Simulation summary

Q: What does GGA-PBE give for CsCl-type CoHf(110) surface (11.2 Å thick layer)?
A: The vacuum work function is 3.93 eV.

Q: What does r2SCAN meta-GGA give for TaTiGe$_2$Si$_2$(100) surface in C2 (8.5 Å thick layer)?
A: The vacuum work function is 4.36 eV.

Q: What does GGA-PBEsol give for Al$_4$RuOs(110) surface in C2/m (8.8 Å thick layer)?
A: The vacuum work function is 4.37 eV.

Q: What does GGA-PBEsol give for the (111) surface of ThTl3 in Pm-3m (5.5 Å film)?
A: The vacuum work function is 3.65 eV.

Q: What does GGA-PBE give for SnNiRuSi(100) surface in Pmn2$_1$ (7.4 Å thick layer)?
A: The vacuum work function is 4.49 eV.

Q: What does GGA-PBEsol give for ordered PtSe$_{0.5}$Te$_{1.5}$(010) surface in Cm (4.0 Å thick layer)?
A: The vacuum work function is 4.23 eV.

Q: What does GGA-PBE give for MgZn2-type Ru$_2$Zr(10$\bar{1}$0) surface (8.9 Å thick layer)?
A: The vacuum work function is 3.38 eV.

Task: estimate the r²SCAN+D3(BJ)-ATM result for an ultrathin sheet of ordered TiCl$_{1.5}$Br$_{1.5}$ in R3 (2 layers thick) (remark: doubtful: the run may have ended in a false, metastable or unconverged electronic or spin state).
Answer: vacuum work function 5.43 eV